First-principles data

vdW-DF-cx run on ZnCd5Se5Te in #143, As_Se (site 2 of 3), 1 in every 15 substituted (remark: doubtful: the moment doesn't fit the electron count, so bands are partly filled on this k-mesh) finished: net spin magnetic moment per cell = 0.500 μB, highest spin moment of any atom = 0.175 μB
BLYP run on (10-10)-oriented Ga2Cu2LaMg surface in #164, slab thickness = 11.0 Å finished: D(E) averaged from about 0.2 eV below to about 0.2 eV above E_F = 0.670 states/eV per atom